Simulation summary

Q: What does r²SCAN give for the (10-10) surface of wurtzite LiF [P63mc]?
A: The ionization energy is 8.2 eV.
When LiF (Fm-3m) is measured, the ionisation energy is 12 eV (photoemission threshold, Eg + Ea).

Task: estimate the r²SCAN+rVV10 result for a (2 1 0)-oriented CO surface [Pnma, orthorhombic].
Answer: ionization energy 9.1 eV

Task: estimate the r²SCAN+rVV10 result for a (1 1 1)-oriented CsVN2 surface [Fd-3m, cubic].
Answer: ionization energy 2.7 eV

Task: estimate the r²SCAN+rVV10 result for the (001) surface of ScTeI [Pmmn].
Answer: ionization energy 5.5 eV

Q: What does r²SCAN give for a (1 0 0)-oriented NiO surface [Fm-3m, cubic]?
A: The ionization energy is 4.8 eV.
Experiment gives NiO (Fm-3m) an ionisation energy of 5.4 eV.

Task: estimate the r²SCAN+D4 result for a (0 1 0)-oriented monoclinic As2Se3 surface [P21/c, monoclinic].
Answer: ionization energy 5.5 eV

Task: estimate the r²SCAN result for a (0 1 0)-oriented Cs3Au3Bi2 surface [Cmce, orthorhombic].
Answer: ionization energy 1.8 eV

Q: What does r²SCAN give for a (0 1 1)-oriented ZnGa2S4 surface [Imma, orthorhombic]?
A: The ionization energy is 6.2 eV.

Q: What does r²SCAN give for a (0 0 1)-oriented EuHfF7 surface [P21, monoclinic]?
A: The ionization energy is 9.5 eV.

Q: What does r²SCAN give for a (1 0 0)-oriented TiVF6 surface [Fm-3m, cubic]?
A: The ionization energy is 5.2 eV.

Task: estimate the r²SCAN result for a (11-20)-oriented BaSm2MnHPO2F2 surface [R3m, rhombohedral] (remark: 4f levels left out).
Answer: ionization energy 3.2 eV

Q: What does r²SCAN+rVV10 give for the (0001) surface of Hg3As4O12Cl2 [R-3]?
A: The ionization energy is 8.5 eV.

Q: What does r²SCAN+rVV10 give for a (0001)-oriented Bi4As2Se3 surface [P-3m1, trigonal]?
A: The ionization energy is 5.9 eV.

Q: What does r²SCAN give for a (1 0 0)-oriented SnGeP4 surface [Pbam, orthorhombic]?
A: The ionization energy is 5.5 eV.

Task: estimate the r²SCAN result for the (011) surface of InMo3F12 [P21/c].
Answer: ionization energy 5.0 eV

Task: estimate the r²SCAN result for the (211) surface of SrBr2 [P4/n].
Answer: ionization energy 6.8 eV

Task: estimate the r²SCAN+rVV10 result for a (1 0 0)-oriented C9S surface [C2/m, monoclinic].
Answer: ionization energy 4.5 eV

Q: What does r²SCAN give for a (0 0 1)-oriented ZrSnS3 surface [Pnma, orthorhombic]?
A: The ionization energy is 5.8 eV.

Task: estimate the r²SCAN result for a (0 1 0)-oriented B2O3-II surface.
Answer: ionization energy 8.3 eV

Q: What does r²SCAN give for a (0 1 0)-oriented BeWN2 surface [Pnnm, orthorhombic]?
A: The ionization energy is 3.2 eV.

Q: What does r²SCAN give for a (1 1 0)-oriented chalcopyrite CuBS2 surface?
A: The ionization energy is 5.5 eV.

Task: estimate the r²SCAN result for a (0 1 1)-oriented BaFe2S4 surface [Cccm, orthorhombic].
Answer: ionization energy 5.7 eV

Task: estimate the r²SCAN+rVV10 result for a (01-11)-oriented Ac2O2Se surface [P-3m1, trigonal].
Answer: ionization energy 4.6 eV

Q: What does r²SCAN+rVV10 give for a (0001)-oriented Na6Cd2O2(O2)3 surface [P-6m2, hexagonal]?
A: The ionization energy is 1.3 eV.

Task: estimate the r²SCAN result for the (131) surface of K6OSe2 [Cmce].
Answer: ionization energy 2.1 eV

Task: estimate the r²SCAN+rVV10 result for the (1 0 0) face of tellurite (TeO2).
Answer: ionization energy 6.1 eV

Q: What does r²SCAN give for a (10-14)-oriented Ca3SeF4 surface [R-3m, rhombohedral]?
A: The ionization energy is 4.5 eV.

Q: What does r²SCAN give for the (001) surface of K3Na2SiP3 [Cmce]?
A: The ionization energy is 2.0 eV.

Task: estimate the r²SCAN result for a (1 1 0)-oriented LiHfMnH6 surface [F-43m, cubic] (without spin polarization).
Answer: ionization energy 4.3 eV

Task: estimate the r²SCAN result for a (0 0 1)-oriented CsK2LiGe4 surface [Pnma, orthorhombic].
Answer: ionization energy 2.3 eV

Task: estimate the r²SCAN result for a (1 0 0)-oriented BaLu2S4 surface [Pnma, orthorhombic].
Answer: ionization energy 4.6 eV

Task: estimate the r²SCAN result for the (10-10) surface of Li2O [P-3].
Answer: ionization energy 3.3 eV